Computed values

- gaseous FeOBr, name: bromooxoiron: binary-encounter-Bethe (BEB) theory on G0W0 levels//ωB97X-D3(BJ) (remark: not checked against measurements) total electron-impact ionization cross section at 100 eV 8.79 Å², total electron-impact ionization cross section at 200 eV 7.38 Å², total electron-impact ionization cross section at 500 eV 4.61 Å², total electron-impact ionization cross section at 1000 eV 2.88 Å²